Calculations on the F-43m phase of AlP with Mg-for-Al substitution at 6.25% of the Al positions (doping level 1.5×10²¹ cm⁻³) (neutral dopants in a periodic supercell, undoped r2SCAN lattice parameters, without SOC) with LAK on r²SCAN geometries (remark: not checked against measurements) yield a number of free holes per dopant atom of 1.
Calculations on GaAlAs2:Cd (P-4m2, 12.5% of Al sites, [Cd] = 1.4×10²¹ cm⁻³) (neutral dopants arranged periodically in an ordered alloy, fixed undoped r2SCAN cell, without spin-orbit interaction) with LAK on r²SCAN geometries (remark: not checked against measurements) yield a number of free holes per dopant atom of 1.
With r²SCAN, we obtain for AlP (F-43m) with Zn on 3.12% of the Al sites (7.6×10²⁰ cm⁻³) (periodic array of neutral dopants, at the undoped r2SCAN lattice, no spin-orbit coupling) (remark: not checked against measurements) a number of free holes per dopant atom of 1.
Calculations on InSb (F-43m) with Ca on 3.12% of the In sites (4.5×10²⁰ cm⁻³) (periodic array of neutral dopants, at the undoped r2SCAN+rVV10 lattice, no spin-orbit coupling) with TASK on r²SCAN geometries (remark: not checked against measurements) yield a number of free holes per dopant atom of 1.
Calculations on the F-43m phase of BP with C-for-P substitution at 3.12% of the P positions (doping level 1.3×10²¹ cm⁻³) (neutral dopants in a periodic supercell, undoped r2SCAN lattice parameters, without SOC) with TASK on r²SCAN geometries (remark: not checked against measurements) yield a number of free holes per dopant atom of 1.
With TASK on r²SCAN geometries, we obtain for Hg-doped InSb (F-43m, 4.5×10²⁰ cm⁻³, 3.12% of In sites substituted) (neutral dopants in a periodic supercell, lattice constants fixed at the undoped r2SCAN+rVV10 values, without SOC) (remark: not checked against measurements) a number of free holes per dopant atom of 1.
With TASK on r²SCAN geometries, we obtain for SiGe (F-43m) at 6.25% V occupancy of the Ge site (1.5×10²¹ V atoms per cm³) (neutral dopants arranged periodically in an ordered alloy, fixed undoped r2SCAN cell, without spin-orbit interaction) (remark: not checked against measurements; one dopant per cell can't show mixed charge states) a number of free holes per dopant atom of 1.
With r²SCAN, we obtain for N-doped CdTe (F-43m, 4.5×10²⁰ cm⁻³, 3.12% of Te sites substituted) (neutral dopants in a periodic supercell, lattice constants fixed at the undoped r2SCAN+rVV10 values, without SOC) (remark: not checked against measurements) a number of free holes per dopant atom of 1.
Calculations on the F-43m phase of GaSb with C-for-Sb substitution at 6.25% of the Sb positions (doping level 1.1×10²¹ cm⁻³) (neutral dopants in a periodic supercell, lattice constants fixed at the undoped r2SCAN+rVV10 values, without SOC) with LAK on r²SCAN geometries (remark: not checked against measurements) yield a number of free holes per dopant atom of 1.
Calculations on Se-site-doped 2H-WSe2 (P63/mmc) with an atomic ratio Sb/(Se + Sb) of 2.08% (6.7×10²⁰ cm⁻³) (non-SOC calculation, bulk layered phase, ordered array of charge-neutral dopants, undoped lattice constants from r2SCAN+rVV10) with r²SCAN on r²SCAN+rVV10 geometries (remark: not checked against measurements) yield a number of free holes per dopant atom of 1.
Calculations on Ge-doped InSb (F-43m, 2.3×10²⁰ cm⁻³, 1.56% of Sb sites substituted) (neutral dopants in a periodic supercell, lattice constants fixed at the undoped r2SCAN+rVV10 values, without SOC) with LAK on r²SCAN geometries (remark: not checked against measurements) yield a number of free holes per dopant atom of 1.
Calculations on Ge (Fd-3m) substitutionally doped with 1.4×10²¹ cm⁻³ Zn (3.12 at.%) (non-SOC calculation, ordered array of neutral impurities, host at its undoped r2SCAN lattice constants, conduction band edge defined at L) with LAK on r²SCAN geometries (remark: not checked against measurements) yield a number of free holes per dopant atom of 2.